RPBE//r²SCAN+rVV10 run on clean In2O3(111), bixbyite (D5_3) structure, ligand transfer O* + SOF2 → O-SOF* + F*, which hands F to a top In atom (originally bonded to 5 O), surface unit cell of 1.78 nm² (remark: not checked against measurements) finished: energy of the product relative to the separated reactants = 0.30 eV